DFT results

1. B replacing Si at the (211) twin in C11b-structured MoSi2, replacing the least crowded silicon atom, one solute atom for every 0.85 nm²: r2SCAN (remark: not checked against measurements) energy of the segregated solute minus that of the solute on a substitutional site in bulk MoSi2 -0.16 eV